First-principles data

B2GP-PLYP-D3(BJ)//ωB97X-D3(BJ) run on gaseous Ir(PH3)⁺, triplet, cation of: (phosphine)iridium (remark: the singlet is spin-contaminated, so the true gap is probably about twice this) finished: triplet-to-singlet electronic energy change = 0.26 eV
r2SCAN + T-matrix and Boltzmann transport run on indium gallium zinc oxide (ZnInGaO4) (R3m), substitutional titanium on the zinc site (TiZn), orientationally averaged, ordered configuration, +2 charge state, without scattering by free carriers (remark: this method missed its lab check on dopants that give free carriers; the defect's scattering is probably a little low; the real, disordered material conducts heat much less well) finished: kL (300 K, defect conc. 1e17 cm⁻³) = 24.8 W/(m·K), κph (T = 300 K, n_def = 1 × 10¹⁸ cm⁻³) = 24.7 W/(m·K), lattice heat conductivity for 1 × 10¹⁹ defects per cubic centimeter at 300 K = 24.3 W/(m·K), kph (300 K, defect conc. 1e20 cm⁻³) = 21.5 W/(m·K), 300 K lattice thermal conductivity at a defect density of 1E21 cm-3 = 13.9 W/(m·K)
r2SCAN on r2SCAN+rVV10 geometries run on a-SiO2 with OH coverage of 4.1 nm⁻², O atom (in C3H9HfNO; bonded to H and Hf) of the adsorbed product of the step (O)2Hf(NEtMe)2* + H2O → (O)2Hf(NEtMe)(OH)* + HNEtMe (earlier: Hf(NEtMe)4 binds at O-H and loses NEtMe as HNEtMe, then the grafted group loses NEtMe as HNEtMe to another O-H), at a coverage of 0.69/nm² (remark: one small patch, and a learned potential made the glass; the surface is metastable, as it has a lower form; the product may have lower forms) finished: ground-state QTAIM charge of O = -1.31 e, Bader charge of O with the core hole (hole charge included) = -0.76 e, screening electrons gained by the adsorbate with the core hole (Bader count, which overstates charge transfer) = 0.16
PBEsol ΔSCF on r2SCAN+rVV10 geometries run on gaseous boron trifluoride (BF3), B atom (bonded to 3 F), isolated gas-phase molecule finished: B 1s binding energy (referenced to the vacuum level, calibrated to one measured line) = 202.75 eV, shift in B 1s core ionisation energy relative to boron attached to 3 Cl in BCl3 gas = 2.77 eV